1. chalcopyrite silver aluminium diselenide: r²SCAN+D4 ΔE for Se(s) release 0.82 eV/atom